Calculations on Cu₅CdSi₈O₂₀(OH)₄ in P1, no. 1 with r²SCAN+U+rVV10 yield a heat of formation of -2.16 eV/atom.
With HSE06, we obtain for KB₃SeO₇ in P2₁/c, no. 14 a heat of formation of -2.08 eV/atom.